First-principles data

Within DFT-LDA, Al2RhS6Sc (No. 148) (remark: doubtful: it includes the strain energy of another functional's geometry) is found to have a ΔE_mix vs. R-3 RhAl3S6 and R-3 RhSc3S6 of 28.12 meV atom⁻¹.